PBEsol gives the band of the rock of CH3 bonded to In (mixed with the motion of the slab's own bonds; 4 modes per cell) at the reacting site after the step O-H* + InMe3 → O-InMe2* + CH4 on α-cristobalite SiO2(101) with 4.9 single silanols per nm² (1.6 nm² cell) (remark: not checked against measurements; the product may have lower forms; less sure, as it couples to atoms that were held; rough, from few k-points) an infrared intensity (per cell, summed over both in-plane directions) of 320 km/mol.
PBEsol gives the band of the wag of PH2 bonded to Si (one mode per cell) at the reacting site after the step PH3(g) → PH2* + H* (at two neighbouring top atoms (bare Si and bare Si)) on otherwise H-passivated (111) surface of Si (1.2 nm² cell) (remark: not checked against measurements; the product may have lower forms; rough, from few k-points) an infrared intensity (per cell, summed over both in-plane directions) of 45 km/mol.